DFT results

| Formula | System | Functional | ¹⁴N quadrupole coupling constant e²qQ/h [MHz] | Voronoi spin population of the atom [electrons] |
|---|---|---|---|---|
| β-Si₃N₄ | Ta_Si, charge 0, spin 1/2, about Cs symmetry, nucleus: N with 2 Si at 1.72 Å and 1 Ta at 2.01 Å, 2.01 Å from the atom with the most spin | r²SCAN on HSE06 geometries | -1.57 | 0.050 |